Calculated properties

* CrIr in Cmmm, No. 65, (100) surface, 11.4 Å thick film: BEEF-vdW (remark: doubtful) density of states within about 0.2 eV of the Fermi level 1.091 states/eV per atom, spin polarisation near the Fermi level 10.56 %, largest spin moment on one atom 2.764 μB
* half-Heusler TaCoSn: HSE mean electron effective mass 0.85 m_e
* epsilon-FeSi, Li$_{\mathrm{Si}}$ defect, 1 in every 16 substituted: r²SCAN (remark: doubtful: the cells may be in different spin or electronic states, so their differences needn't come from the stated change) substitution energy 1.05 eV
* ordered GaP$_{0.625}$As$_{0.375}$ in P3m1, No. 156, Al$_{\mathrm{Ga}}$ defect (site 2 of 8), 1 in every 24 substituted: r²SCAN lattice constant a 3.899 Å, lattice constant c 25.73 Å, mean distance from the doped site to its 4 nearest neighbours 2.383 Å, change in volume per atom 0.067 %
* CaZnSi in P6$_{3}$/mmc, No. 194, (11$\bar{2}$0) surface, 6.3 Å thick film: r2SCAN+rVV10 density of states within about 0.2 eV of the Fermi level 0.465 states/eV per atom
* W$_{3}$Se$_{2}$Te$_{4}$ in P3m1, No. 156, Sb$_{\mathrm{Se}}$ defect (site 2 of 2), 1 in every 8 substituted: r2SCAN+rVV10 substitution energy 1.97 eV
* Au$_{2}$GeSb in R$\bar{3}$m, No. 166, neutral Ge$_{\mathrm{Sb}}$ defect, 28-atom supercell: GGA-PBEsol density of states within about 0.4 eV of the Fermi level 0.454 states/eV per atom
* NaHCN$_{2}$ in Pbcm, No. 57, neutral N$_{\mathrm{C}}$ defect, 40-atom supercell: SCAN+rVV10 net spin moment of the cell 1 μB, largest spin moment on one atom 0.393 μB
* SrPb2Te2Se in Immm: r²SCAN shear modulus (Hill average) 23.25 GPa, Young's modulus (Hill average) 58.95 GPa, energy of mixing from SrPb2Te3 and SrPb2Se3 in the Immm structure 16.02 meV/atom, Poisson's ratio (Hill average) 0.268, longitudinal speed of sound in a polycrystal 3.280 km/s, transverse speed of sound in a polycrystal 1.847 km/s
* VPd$_{5}$ in Cmmm, No. 65, (100) surface, 3.8 Å thick film: optPBE-vdW work function 5.00 eV
* Bi$_{3}$InTe$_{6}$ in Cmc2$_{1}$, No. 36, Sn$_{\mathrm{Bi}}$ defect (site 1 of 2), 1 in every 12 substituted: r2SCAN+SOC theoretical gap between filled and empty levels 0.000 eV
* Ti$_{2}$Ni in Fd$\bar{3}$m, No. 227, Nb$_{\mathrm{Ni}}$ defect, 1 in every 8 substituted: r²SCAN lattice constant a 11.37 Å, mean distance from the doped site to its 12 nearest neighbours 2.759 Å, change in volume per atom 3.236 %
* Zr$_{2}$ZnN in Cmcm, No. 63: GGA-PBEsol density of states within about 0.4 eV of the Fermi level 0.457 states/eV per atom, shear modulus (Hill average) 86.50 GPa, Young's modulus (Hill average) 218.3 GPa, highest zone-centre vibration of the computed cell 549.3 cm⁻¹, Poisson's ratio (Hill average) 0.262, longitudinal speed of sound in a polycrystal 6.125 km/s
* Br$_{4}$I$_{3}$Cl in Imm2, No. 44: PBEsol+D3(BJ) theoretical band gap 1.03 eV
* Fr$_{4}$Na$_{3}$LiTe$_{4}$ in I$\bar{4}$2m, No. 121: r²SCAN hole mass (harmonic mean over directions) 0.905 m_e, energy of mixing from FrNaTe and FrLiTe in the P4/nmm structure 6.798 meV/atom
* beta-ZnMoO$_{4}$, As$_{\mathrm{O}}$ defect (2-fold site), 1 in every 16 substituted: BEEF-vdW (remark: doubtful: it includes the strain energy of another functional's geometry) substitution energy 4.94 eV
* FePtNi in C2, No. 5: r²SCAN shortest distance between two atoms 2.533 Å
* NbMnIrAl in F$\bar{4}$3m, No. 216, (110) surface, 6.4 Å thick film: HISS net magnetic moment 0.67 μB/atom
* ordered Ga$_{0.4}$Al$_{0.6}$P in Cm, No. 8: SCAN onset of strong absorption (10 per μm) 3.400 eV, reflectance at 589 nm 27.15 %, refractive index at 589 nm 3.176, extinction coefficient at 589 nm 0.000, refractive index at 193 nm 1.589, extinction coefficient at 193 nm 3.037
* InSiTe$_{3}$ in C2/m, No. 12: rVV10 bulk modulus 26 GPa
* Hf2VPt in P4/mmm, (110) surface, 9.2 Å film: optB86b-vdW (remark: doubtful: it includes the strain energy of another functional's geometry) surface energy 2.19 J/m2
* TiTa2WN4 in P3m1, Pb substituting for Ta (site 1 of 2), 1 in 8: r²SCAN density of states within about 0.4 eV of the Fermi level 0.287 states/eV per atom
* Ba2ZnSe3 in Pnma, neutral Se interstitial, 48-atom cell: r2SCANh theoretical widest gap near the Fermi level 2.187 eV, theoretical gap between filled and empty levels 2.187 eV
* MnCo3B2 in Fmm2: PBEsol+DMFT largest lasting moment of a d shell in the paramagnet 1.962 μB, largest instantaneous moment of a d shell 2.620 μB